First-principles data

[r²SCAN] LaMnGa2 (P4/mmm), +2.4% biaxial strain in the (001) plane: net magnetization = 0.9 μB per atom
[MACE-MPA-0 (machine-learned potential)] Nb1 O4 Yb1 (Cmmm): lowest optical-branch frequency at the BZ center (negative for an imaginary mode) = -186.1 cm-1
[PBE] ordered Sn0.5Ge0.5 (R-3m) (remark: without LO-TO splitting): highest-frequency Γ mode without LO–TO splitting = 237 cm-1
[PET-OMat-S (machine-learned potential)] Fe1 In2 Mn1 O6 (P-6m2): elastic stiffness coefficient c44 = 80.85 GPa, Hill-averaged Poisson ratio = 0.330, polycrystalline longitudinal sound velocity = 6.397 km/s, polycrystalline transverse sound velocity = 3.225 km/s, elastic-constant Debye temperature T_D = 467.2 K
[MACE-MPA-0 (machine-learned potential)] rhombohedral BiAlO3 (R3c): average volume per atom = 12 Å³/atom
[PET-MAD-S 1.6 (machine-learned potential)] InAlNSb (R3m): elastic stiffness coefficient c44 = 20.47 GPa
[PBE] Ni2GeSi (P21/m): near-Fermi-level density of states (DOS, window half-width ≈ 0.2 eV) = 0.288 states/eV per atom
[r²SCAN] Au1 Cs3 S1 (P63/mmc): average volume per atom = 51 Å³/atom